First-principles data

When TbTiVN₄ in #91 is calculated with r²SCAN (remark: 4f levels left out), the calculated lowest direct bandgap is 0.93 eV.

When Co₂B₆O₉ClF₂(NO₃) in #143 is calculated with r2SCAN+U+rVV10, the calculated lowest direct bandgap is 2.76 eV.

When TlRuO₄ in #14 is calculated with r²SCAN, the calculated lowest direct bandgap is 0.19 eV.

When bismuth diselenide (BiSe₂) in #12 is calculated with HSE06, the calculated lowest direct bandgap is 1.60 eV.

When IrAsS₃ in #9 is calculated with r2SCAN+rVV10, the calculated lowest direct bandgap is 1.36 eV.

We ran HSE06 on CaAgCu2Co2Ge2O12 in Pnnn and found that its calculated lowest direct bandgap is 1.49 eV.

When SrMg₄O₅ in #11 is calculated with r²SCAN, the calculated lowest direct bandgap is 0.10 eV.

When PtO2(NO2)(NO3) in P21/m is calculated with r2SCAN+rVV10, the calculated lowest direct bandgap is 2.16 eV.

When Sr₃VO₅ in #54 is calculated with r2SCAN+U, the calculated lowest direct bandgap is 0.11 eV.

When cubic Y2O3 in Ia-3 is calculated with HSE06, the calculated lowest direct bandgap is 5.68 eV and the calculated band gap in the presence of spin-orbit coupling is 5.65 eV. Experiment gives it a band gap of 5.6 eV (approximate) and a band gap of 5.8 eV.

When ScMgPS in #62 is calculated with HSE06, the calculated lowest direct bandgap is 1.36 eV.

When GeRuTeO7 in C2 is calculated with r2SCAN+rVV10, the calculated lowest direct bandgap is 0.69 eV.

When SnVO₄ in #65 is calculated with r2SCAN+U, the calculated lowest direct bandgap is 1.27 eV.

We ran HSE06 on Sc₂Zr₄O₈Se₂S in #156 and found that its calculated lowest direct bandgap is 2.31 eV and its calculated band gap in the presence of spin-orbit coupling is 2.00 eV.

We ran r²SCAN on B₂As in #12 and found that its calculated lowest direct bandgap is 2.04 eV.

We ran HSE06 on ZnScGaZrN₄ in #7 and found that its calculated lowest direct bandgap is 4.30 eV and its calculated band gap in the presence of spin-orbit coupling is 3.90 eV.